First-principles data

Calculations on Br substituting for one Mo atom at a depth of 2.5 Å in Mo(111) with rev-vdW-DF2 (remark: this method missed its lab check on pure metals) yield a substitution energy (Br taken from gaseous HBr minus ½ H2, Mo returned to solid Mo) of 4.00 eV and a segregation energy (from the like site 5.2 Å deep, negative if this site is favored) of 0.27 eV.

With RPBE on rescaled rev-vdW-DF2 geometries, we obtain for a substitutional Cu atom in the top layer of Pd(111) (remark: the same calculation in rev-vdW-DF2 missed its lab check on pure metals) a substitution energy (Cu taken from solid Cu, Pd returned to solid Pd) of -0.17 eV and a segregation energy (from the like site 4.5 Å deep, negative if this site is favored) of 0.11 eV.

Calculations on O in place of one Ti atom 4.2 Å below the TiN(100) surface (O does not stay on-site when relaxed) with RPBE on rescaled rev-vdW-DF2 geometries (remark: the same calculation in rev-vdW-DF2 missed its lab check on pure metals; run without spin, though it may be magnetic) yield a substitution energy (O taken from gaseous H2O minus H2, Ti returned to solid Ti) of 6.49 eV.

With r2SCAN+rVV10 on rescaled rev-vdW-DF2 geometries, we obtain for a tetragonal MoSi₂(112) slab with one atom of its terminating Si plane replaced by Hf (remark: the same calculation in rev-vdW-DF2 missed its lab check on pure metals) a substitution energy (Hf taken from solid Hf, Si returned to solid Si) of -0.09 eV and a segregation energy (from the like site 4.4 Å deep, negative if this site is favored) of -1.23 eV.

With BEEF-vdW on rescaled rev-vdW-DF2 geometries, we obtain for H in place of one Al atom 2.1 Å below the Al/Ni-terminated NiAl(110) surface (H sits at the side of the vacancy, whose formation is included) (remark: the same calculation in rev-vdW-DF2 missed its lab check on pure metals) a substitution energy (H taken from gaseous ½ H2, Al returned to solid Al) of 2.70 eV and a segregation energy (from the like site 4.2 Å deep, negative if this site is favored) of -0.05 eV.

Calculations on one Hf-for-Al substitution 5.4 Å deep in Al₃Ti(110) with Al termination with RPBE on rescaled rev-vdW-DF2 geometries (remark: the same calculation in rev-vdW-DF2 missed its lab check on pure metals) yield a substitution energy (Hf taken from solid Hf, Al returned to solid Al) of 1.12 eV.

With r2SCAN+rVV10 on rescaled rev-vdW-DF2 geometries, we obtain for substitutional Al at the Pt site 4.0 Å below the Si-terminated PtSi(011) surface (b < a < c setting) (remark: the same calculation in rev-vdW-DF2 missed its lab check on pure metals) a substitution energy (Al taken from solid Al, Pt returned to solid Pt) of 2.01 eV.

With BEEF-vdW on rescaled rev-vdW-DF2 geometries, we obtain for substitutional Pt at the Ni site 4.0 Å below the Ni/Si-terminated NiSi(111) surface (b < a < c setting) (remark: the same calculation in rev-vdW-DF2 missed its lab check on pure metals) a substitution energy (Pt taken from solid Pt, Ni returned to ferromagnetic solid Ni) of -0.14 eV.

Calculations on Ti substituting for one Si atom at a depth of 4.4 Å in Co/Si-terminated CoSi(100) with rev-vdW-DF2 (remark: this method missed its lab check on pure metals; the clean slab may be magnetic) yield a substitution energy (Ti taken from solid Ti, Si returned to solid Si) of 0.11 eV.

With PBEsol on r2SCAN geometries, we obtain for Na substituting for W in amorphous W₄N (mean of the per-site values) (remark: not checked against measurements; a learned potential made the glass) a substitution energy (against bulk Na and bulk W) of 2.99 eV.

With BEEF-vdW on rescaled rev-vdW-DF2 geometries, we obtain for substitutional Cl at the Co site 1.9 Å below the Co/Si-terminated CoSi₂(110) surface (remark: the same calculation in rev-vdW-DF2 missed its lab check on pure metals; metastable, as the impurity lies over 1 eV lower away from the site) a substitution energy (Cl taken from gaseous HCl minus ½ H2, Co returned to ferromagnetic solid Co) of 3.87 eV and a segregation energy (from the like site 3.8 Å deep, negative if this site is favored) of -0.18 eV.

Calculations on a substitutional B atom in the top layer of Ru(101̄0) with r2SCAN+rVV10 on rescaled rev-vdW-DF2 geometries (remark: the same calculation in rev-vdW-DF2 missed its lab check on pure metals) yield a substitution energy (B taken from gaseous BH3 minus 3/2 H2, Ru returned to solid Ru) of -1.31 eV and a segregation energy (from the like site 4.6 Å deep, negative if this site is favored) of -2.36 eV.

With RPBE on rescaled rev-vdW-DF2 geometries, we obtain for substitutional As at a lattice site 2.0 Å below the ferromagnetic Ni(111) surface (remark: the same calculation in rev-vdW-DF2 missed its lab check on pure metals) a substitution energy (As taken from gaseous AsH3 minus 3/2 H2, Ni returned to ferromagnetic solid Ni) of -0.70 eV and a segregation energy (from the like site 4.0 Å deep, negative if this site is favored) of 0.04 eV.

With RPBE on rescaled rev-vdW-DF2 geometries, we obtain for substitutional Cu at the Nb site 1.2 Å below the Si-terminated NbSi₂(101̄2) surface (remark: the same calculation in rev-vdW-DF2 missed its lab check on pure metals) a substitution energy (Cu taken from solid Cu, Nb returned to solid Nb) of 1.71 eV and a segregation energy (from the like site 4.1 Å deep, negative if this site is favored) of -1.52 eV.

With r2SCAN+rVV10 on rescaled rev-vdW-DF2 geometries, we obtain for Sn substituting for one W atom at a depth of 3.1 Å in W(100) (remark: the same calculation in rev-vdW-DF2 missed its lab check on pure metals) a substitution energy (Sn taken from solid α-Sn, W returned to solid W) of 1.68 eV and a segregation energy (from the like site 4.6 Å deep, negative if this site is favored) of -0.44 eV.

Calculations on substitutional Ag at a lattice site 4.0 Å below the ferromagnetic Co(0001) surface with RPBE on rescaled rev-vdW-DF2 geometries (remark: the same calculation in rev-vdW-DF2 missed its lab check on pure metals) yield a substitution energy (Ag taken from solid Ag, Co returned to ferromagnetic solid Co) of 1.59 eV.